Simulation summary

bare rutile TiO2(110), ordered monolayer of the alcohol C12H26O (R-OH → RO* + H*, R = dodecyl, H* on a surface anion), 5.23 molecules per nm², 2 per cell by BEEF-vdW on rev-vdW-DF2 geometries (remark: this kind of calculation missed its lab check; sensitive to the slab's thickness; such changes were mostly too negative; not every molecule is bonded to the surface; protons moved, so the layer isn't quite the equation's product) => work function shift relative to the uncoated surface, from the vacuum potential step in the absence of band bending -1.61 eV